Simulation summary

FeAsTe in P21/c, (100) surface, no spin; r2SCAN+rVV10; ionization energy: 5.01 eV